We ran r²SCAN on an added F atom (bonded to 6 Ti at 2.19 to 2.45 Å; 1.0 Å into the electrode from the electrode's outer plane that the polarization points towards) at F on N's site (1.0 Å into the electrode from the electrode's outer plane that the polarization points towards) in a stack of orthorhombic-phase Hf0.5Zr0.5O2 with TiN(111) top and bottom electrodes and 5.6 O atoms added per nm² (remark: one small model of the interface; the oxide has a head-to-head domain wall) and found that its ground-state Bader charge of F is -0.90 e.
When a Ta dopant on a Nb site (TaNb) in Nb4N3 (space group No. 139) (most favorable crystallographically distinct site) is calculated with RPBE on r2SCAN geometries (remark: not checked against measurements), the dissolution energy of Ta with elemental bulk Ta and Nb as reference states is 0.09 eV.
We ran PBEsol on r2SCAN geometries on interstitial Pd diffusion in IrSi (iridium monosilicide) (space group No. 62) (cell setting with b < a < c) (remark: not checked against measurements) and found that its migration energy along [010] is 1.32 eV, its barrier to long-range 3D migration is 2.20 eV, its transition-state solution energy of Pd, highest saddle, vs. elemental bulk Pd is 3.12 eV, its relative energy of the true interstitial configuration, referenced to the most stable configuration with the atom on a host site is 0.43 eV and its direct interstitial hopping barrier (no intermediate substitutional configuration) is 1.36 eV.
When an O atom (bonded to 1 In, 1 Ga and 1 Zn; to 1 In, 1 Ga and 2 Zn without the defect; 2.78 Å from the defect) at an O vacancy holding one H (charge -1; as H on metal; the missing O was bonded to 1 In, 2 Ga and 1 Zn; nearest metals Ga at 1.8 Å, Ga at 2.2 Å, In at 2.5 Å, Ga at 3.0 Å and Zn at 3.2 Å) in non-crystalline In–Ga–Zn oxide with [In]:[Ga]:[Zn] = 3:2:1 is calculated with LAK on r2SCAN geometries (remark: such values missed their lab check; a learned potential made the glass; it may ionize in a larger cell; metals trap two of the electrons, and in HSE06 such forms are almost never as stable as charge +1; includes a lasting rearrangement of the glass), the oxygen-17 quadrupolar coupling C_Q is 3.90 MHz.
When a Zn atom (bonded to 4 O; 2.50 Å from the defect) at interstitial H (charge -1; as a hydroxyl; nearest metals Ga at 2.4 Å, Zn at 2.5 Å, In at 2.6 Å, Zn at 2.8 Å and Zn at 2.8 Å) in non-crystalline In–Ga–Zn oxide with [In]:[Ga]:[Zn] = 1:3:2 is calculated with r²SCAN (remark: not checked against measurements; a learned potential made the glass; metals trap two of the electrons, and in HSE06 such forms are almost never as stable as charge +1; without the cell's charged background, about 0.2 eV higher per unit of positive charge; with the core hole its sign may differ), the initial-state Zn 1s core-level binding energy shift relative to the Zn average in the defect-free film is 0.47 eV and the initial-state contribution to the Zn 1s binding energy shift, referenced to the same atom with no defect present is 0.28 eV.
We ran r²SCAN on the clean Σ9 (221)[1-10] symmetric tilt boundary of fcc Cu (T = 0 K, tension ⊥ GB, fixed transverse cell, 40-site bicrystal, min. width 2.5 Å, GB–GB distance 12 Å, E_cut = 450 eV) (remark: a rearranged structure's, as it gave way in part first, so it may depend much on the loading steps) and found that its mean lateral stress σ_lat at the normal-stress peak, tension positive is 13.5 GPa and its shear traction on the boundary plane at the peak normal stress is 0.0 GPa.
When a defect pair of a P dopant on a Si site and the Si vacancy (PSi–VSi) in zircon-type ZrSiO4 (charge -3, atom: O with 1 P at 1.55 Å and 2 Zr at 2.20 to 2.39 Å, 1.5 Å from the defect) is calculated with PBEsol ΔSCF on r2SCAN geometries (remark: such values missed their lab check), the O 1s XPS chemical shift relative to the defect-free host is 0.33 eV.
We ran RPBE//rev-vdW-DF2 on CHOH adsorbed on the MeCp-precovered Ru(0001) surface (1.9 MeCp/nm²) (in-plane cell area 1.59 nm²) (remark: the same calculation in rev-vdW-DF2 missed its lab check on clean surfaces; an adsorbed state may be short-lived) and found that its ΔE_form with CH4, H2O and H2 gases as the energy reference is 2.10 eV.
When a Ni dopant on a Ge site (NiGe) in tetragonal germanium oxide (charge -2, spin 1, about D2h symmetry, nucleus: Ge with 6 O at 1.81 to 1.96 Å, 3.39 Å from the atom with the most spin, mean of 4 alike) is calculated with r2SCAN on HSE06 geometries, the germanium-73 quadrupole coupling constant (QCC) is -11.4 MHz and the Voronoi atomic spin population ρ is 0.002 electrons.
We ran r²SCAN on a defect pair of a Sn dopant on a Si site and Na at an interstitial site (Sn_Si–Na_i) in alpha-quartz silicon dioxide (defect charge of +1) (remark: such values missed their lab check) and found that its O 1s initial-state CLS (binding-energy scale, perfect-crystal reference) of one atom at a distance of 1.3 Å from the defect centre is 1.22 eV, its O 1s initial-state CLS (binding-energy scale, perfect-crystal reference) of one atom at a distance of 2.2 Å from the defect centre is 0.75 eV, its O 1s initial-state CLS (binding-energy scale, perfect-crystal reference) of one atom at a distance of 2.4 Å from the defect centre is 0.82 eV, its O 1s initial-state CLS (binding-energy scale, perfect-crystal reference) of one atom at a distance of 2.6 Å from the defect centre is 1.32 eV, its Si 2p initial-state CLS (binding-energy scale, perfect-crystal reference) of one atom at a distance of 2.6 Å from the defect centre is 0.92 eV and its O 1s initial-state CLS (binding-energy scale, perfect-crystal reference) of one atom at a distance of 2.9 Å from the defect centre is 1.17 eV.
When β-Si3N4(0001) with 6.0 Cl and 6.0 NH per nm² and adsorbed O3 (undissociated, 0.67 molecules/nm²) is calculated with r2SCAN+rVV10 (remark: not checked against measurements; at best metastable, as a reacted form is lower in r2SCAN+rVV10), the ΔE_ads (negative means binding) is -0.22 eV.
We ran rev-vdW-DF2 on solid Zn(C13H22N)(Et) (C13H22N has SMILES Cc1c(C)c(CCN(C)C)[c-](C)c1C) (molecular crystal, sp. gr. P21/c, Z(primitive) = 8) and found that its average Zn–C bond length is 2.138 angstrom, its average Zn–N bond length is 2.215 angstrom, its minimum intermolecular C–H distance is 2.68 angstrom, its closest intermolecular H···H contact is 2.12 angstrom, its closest intermolecular C···C contact is 3.33 angstrom and its minimum intermolecular Zn–C distance is 3.98 angstrom.
When the reaction SiHCl3* → SiCl3* + H* on Si-terminated C54-TiSi2(111) precovered with 17.6 Ti per nm² (1.36 nm² cell) is calculated with RPBE//rev-vdW-DF2 (remark: the program warned about an electronic state; no saddle, as the path falls straight to the products; a reactant or product has no intact minimum; further bonds break past the saddle), the Ea,app along the proposed path (gas-phase reactant as reference) is 0.21 eV.
When a defect pair of a Te substitutional and a Te substitutional (TeSi–TeSi) in diamond cubic elemental silicon (total magnetic moment 0 μB for q = +2 and 1 μB for q = +1) is calculated with HSE (remark: it has rearranged away from the named sites; such barriers missed their lab check, and real ones can be far lower), the electron capture barrier from Marcus theory (initial charge state +2) is 0.61 eV.
When a free-standing (110) nanofilm (thickness 1.21 nm) of Rh (metallic rhodium) (space group No. 225) (9-atomic-layer slab, ordered H adsorption on the top side at a coverage of 9.8 × 10¹⁴ atoms/cm²) is calculated with RPBE on rescaled r2SCAN geometries (remark: functionals differ widely on its moments), the maximum magnetic moment per atomic site is 0.00 Bohr magnetons.
We ran LAK on r2SCAN geometries on an H atom (neighbours Zn at 1.54 Å (which has 3 O), Ga at 1.74 Å (4 O); nearest O at 2.28 and 2.45 Å) at an O vacancy with one H 3.9 Å away (charge -1; as H on metal; the missing O was bonded to 2 Ga and 1 Zn; the metals nearest to the vacant site are Ga at 1.3 Å, Ga at 2.1 Å, In at 2.1 Å, Ga at 3.3 Å and Ga at 3.4 Å) in amorphous In-Ga-Zn oxide (In:Ga:Zn = 1:2:1) (remark: such values missed their lab check, which had only other elements; a learned potential made the glass; metals trap two of the electrons, and in HSE06 such forms are almost never as stable as charge +1) and found that its ²H quadrupole coupling C_Q (eQV_zz/h) is 0.091 MHz and its EFG tensor asymmetry is 0.33.